Al8SbP7 (space group F-43m) / DFT (r2SCAN) / lattice thermal conductivity along the most conductive direction at 300 K (BTE, r2SCAN): 43.84 W/(m K)
CdSr₂P₂ (space group Cmc2₁, #36) / r2SCAN+rVV10 / lattice thermal conductivity along the most conductive direction at 300 K (BTE, r2SCAN): 3.80 W/(m K) / gain in phonon thermal conductivity at 300 K on removing isotope scattering (r2SCAN with a dispersion correction): 0.8 %
orthorhombic ZrCaO₃ (space group Pnma, #62) / DFT (r2SCAN) / lattice thermal conductivity along the most conductive direction at 300 K (BTE, r2SCAN): 4.52 W/(m K)
Al₅As₃Se₃ (space group Pmm2, #25) / r2SCAN+rVV10 / lattice thermal conductivity along the most conductive direction at 300 K (BTE, r2SCAN): 23.86 W/(m K)
AlIn₃P₄ (space group I-42m, #121), temperature: 300 / r2SCAN+rVV10 / lattice thermal conductivity along the most conductive direction at 300 K (BTE, r2SCAN): 36.20 W/(m K) / mean κ_lat at 300 K with no phonon–isotope scattering (r2SCAN phonon BTE): 35.36 W/(m K) / four-phonon scattering fraction for heat-carrying modes at 300 K from the Boltzmann transport equation with r2SCAN: 17.9 % / phonon mean free path at 50% cumulative lattice thermal conductivity at 300 K (BTE, r2SCAN): 562.3 nm / lattice thermal conductivity along the a axis at 300 K from the Boltzmann transport equation with r2SCAN: 36.20 W/(m K) / phonon thermal conductivity along b at 300 K from r²SCAN Boltzmann transport calculations: 36.20 W/(m K)
Cu2B2TeS3 (space group C2) / DFT (r2SCAN) / lattice thermal conductivity along the most conductive direction at 300 K (BTE, r2SCAN): 5.82 W/(m K)
Zn₂Ge₃O₈ (space group P4₃32, #212) / DFT (r2SCAN) / lattice thermal conductivity along the most conductive direction at 300 K (BTE, r2SCAN): 10.97 W/(m K) / r2SCAN gain in phonon thermal conductivity at 300 K with all elements monoisotopic: 1.16 %
CaGeO₃ wollastonite / DFT (r2SCAN) / lattice thermal conductivity along the most conductive direction at 300 K (BTE, r2SCAN): 3.13 W/(m K)
La₂S₃ (space group Pnma, #62) / DFT (r2SCAN) / lattice thermal conductivity along the most conductive direction at 300 K (BTE, r2SCAN): 3.37 W/(m K)
HgCu₂SiTe₂Se₂ (space group Fmm2, #42), temperature: 300 / r2SCAN+rVV10 / lattice thermal conductivity along the most conductive direction at 300 K (BTE, r2SCAN): 1.01 W/(m K) / mean κ_lat at 300 K with no phonon–isotope scattering (r2SCAN phonon BTE): 0.90 W/(m K) / four-phonon scattering fraction for heat-carrying modes at 300 K from the Boltzmann transport equation with r2SCAN: 31.5 % / phonon mean free path at 50% cumulative lattice thermal conductivity at 300 K (BTE, r2SCAN): 7.2 nm / lattice thermal conductivity along the a axis at 300 K from the Boltzmann transport equation with r2SCAN: 1.01 W/(m K) / phonon thermal conductivity along b at 300 K from r²SCAN Boltzmann transport calculations: 0.99 W/(m K)
SrSbBr (space group C2/m, #12), temperature: 300 / r2SCAN+rVV10 (remark: without scattering by electrons; metallic, and in good metals electrons carry most of the heat; the lattice part leaves out scattering by electrons, so may be too high) / lattice thermal conductivity along the most conductive direction at 300 K (BTE, r2SCAN): 3.17 W/(m K) / mean κ_lat at 300 K with no phonon–isotope scattering (r2SCAN phonon BTE): 2.38 W/(m K) / lattice thermal conductivity along the a axis at 300 K from the Boltzmann transport equation with r2SCAN: 3.17 W/(m K) / phonon thermal conductivity along b at 300 K from r²SCAN Boltzmann transport calculations: 2.52 W/(m K) / phonon thermal conductivity along the c axis at 300 K from r2SCAN Boltzmann transport calculations: 1.41 W/(m K)
monoclinic ScOF (space group P21/c) / DFT (r2SCAN) / lattice thermal conductivity along the most conductive direction at 300 K (BTE, r2SCAN): 9.39 W/(m K)
CuPt-ordered GaAlAs2 (space group R3m) / DFT (r2SCAN) / lattice thermal conductivity along the most conductive direction at 300 K (BTE, r2SCAN): 46.24 W/(m K) / r2SCAN gain in phonon thermal conductivity at 300 K with all elements monoisotopic: 2.02 %
LiSbO3 (space group R3c) / DFT (r2SCAN) / lattice thermal conductivity along the most conductive direction at 300 K (BTE, r2SCAN): 22.45 W/(m K)
Cd₂Ge₂As₃P (space group C2, #5) / DFT (r2SCAN) / lattice thermal conductivity along the most conductive direction at 300 K (BTE, r2SCAN): 7.35 W/(m K)
Al₂SiTe (space group I-42d, #122) / DFT (r2SCAN) / lattice thermal conductivity along the most conductive direction at 300 K (BTE, r2SCAN): 16.20 W/(m K) / mean κ_lat at 300 K with no phonon–isotope scattering (r2SCAN phonon BTE): 16.55 W/(m K) / four-phonon scattering fraction for heat-carrying modes at 300 K from the Boltzmann transport equation with r2SCAN: 7.7 % / phonon mean free path at 50% cumulative lattice thermal conductivity at 300 K (BTE, r2SCAN): 184.9 nm / lattice thermal conductivity along the a axis at 300 K from the Boltzmann transport equation with r2SCAN: 16.20 W/(m K) / phonon thermal conductivity along b at 300 K from r²SCAN Boltzmann transport calculations: 16.20 W/(m K)
ScLa₃S₆ (space group R-3, #148) / r2SCAN+rVV10 / lattice thermal conductivity along the most conductive direction at 300 K (BTE, r2SCAN): 3.04 W/(m K)
K₃AsSe₄ (space group Pnma, #62) / DFT (r2SCAN) / lattice thermal conductivity along the most conductive direction at 300 K (BTE, r2SCAN): 0.43 W/(m K)
hexagonal InErO₃ / DFT (r2SCAN) / lattice thermal conductivity along the most conductive direction at 300 K (BTE, r2SCAN): 12.62 W/(m K)
ilmenite SnZnO₃ / DFT (r2SCAN) / lattice thermal conductivity along the most conductive direction at 300 K (BTE, r2SCAN): 7.54 W/(m K) / r2SCAN gain in phonon thermal conductivity at 300 K with all elements monoisotopic: 1.22 %
chalcopyrite AlCuSe₂ / DFT (r2SCAN) / lattice thermal conductivity along the most conductive direction at 300 K (BTE, r2SCAN): 6.04 W/(m K)
chalcopyrite InAgTe₂ / DFT (r2SCAN) / lattice thermal conductivity along the most conductive direction at 300 K (BTE, r2SCAN): 2.00 W/(m K)
In₂AgPSe₂ (space group I-4m2, #119) / r2SCAN+rVV10 / lattice thermal conductivity along the most conductive direction at 300 K (BTE, r2SCAN): 1.54 W/(m K) / gain in phonon thermal conductivity at 300 K on removing isotope scattering (r2SCAN with a dispersion correction): 0.4 %
GaIn₃P₄ (space group P-43m, #215) / r2SCAN+rVV10 / lattice thermal conductivity along the most conductive direction at 300 K (BTE, r2SCAN): 47.47 W/(m K)
MgGeP₂ (space group I-42d, #122) / DFT (r2SCAN) / lattice thermal conductivity along the most conductive direction at 300 K (BTE, r2SCAN): 25.82 W/(m K)
ZnMg₂Te₃ (space group Cc, #9) / r2SCAN+rVV10 / lattice thermal conductivity along the most conductive direction at 300 K (BTE, r2SCAN): 10.73 W/(m K)
delafossite LuAgO2 (space group R-3m) / DFT (r2SCAN) / lattice thermal conductivity along the most conductive direction at 300 K (BTE, r2SCAN): 14.58 W/(m K) / r2SCAN gain in phonon thermal conductivity at 300 K with all elements monoisotopic: 0.43 %
Cu₂SiS₃ (space group Cmc2₁, #36) / DFT (r2SCAN) / lattice thermal conductivity along the most conductive direction at 300 K (BTE, r2SCAN): 5.88 W/(m K)
GeSi₃O₈ (space group P3₂21, #154) / DFT (r2SCAN) / lattice thermal conductivity along the most conductive direction at 300 K (BTE, r2SCAN): 6.92 W/(m K)
Y₂BaS₄ (space group Pnma, #62) / DFT (r2SCAN) / lattice thermal conductivity along the most conductive direction at 300 K (BTE, r2SCAN): 4.77 W/(m K)
Sn₂ZnBeAs₄ (space group I-4, #82), temperature: 300 / DFT (r2SCAN) / lattice thermal conductivity along the most conductive direction at 300 K (BTE, r2SCAN): 19.23 W/(m K) / mean κ_lat at 300 K with no phonon–isotope scattering (r2SCAN phonon BTE): 19.41 W/(m K) / four-phonon scattering fraction for heat-carrying modes at 300 K from the Boltzmann transport equation with r2SCAN: 10.1 % / phonon mean free path at 50% cumulative lattice thermal conductivity at 300 K (BTE, r2SCAN): 202.9 nm / lattice thermal conductivity along the a axis at 300 K from the Boltzmann transport equation with r2SCAN: 19.23 W/(m K) / phonon thermal conductivity along b at 300 K from r²SCAN Boltzmann transport calculations: 19.23 W/(m K)
ZrCa₆O₈ (space group Fm-3m, #225) / DFT (r2SCAN) / lattice thermal conductivity along the most conductive direction at 300 K (BTE, r2SCAN): 7.49 W/(m K)